Computed values

NH-terminated TiN(111) (1 ML of NH on the sites of the next N layer), Mg atom (in C5H5Mg; bonded to 5 C, and to 3 N of the surface) of the adsorbed product of the step N-H* + MgCp2 → N-Mg(C5H5)* + CpH, θ = 1.08 nm⁻² | r²SCAN+rVV10 (remark: an idealized termination; the product may have lower forms) | shortest bond length Mg-C: 2.37 Å | longest bond length Mg-C: 2.41 Å | shortest bond length Mg-N (to the surface): 2.07 Å | longest bond length Mg-N (to the surface): 2.18 Å | height above the adsorbate-free surface's top heavy atom: 1.3 Å
hydroxylated α-Al2O3 (0001) facet with bridge-bonded OH at a surface concentration of 15.3/nm², Mg atom (bonded to 3 C, and to 3 O of the surface) of intact adsorbed MgCp2, θ = 0.73 nm⁻² | r²SCAN+rVV10 (remark: partly dissociated, with a bond stretched by over 18%) | shortest bond length Mg-C: 2.34 Å | longest bond length Mg-C: 2.36 Å | shortest bond length Mg-O (to the surface): 2.08 Å | longest bond length Mg-O (to the surface): 2.23 Å | height above the adsorbate-free surface's top heavy atom: 1.6 Å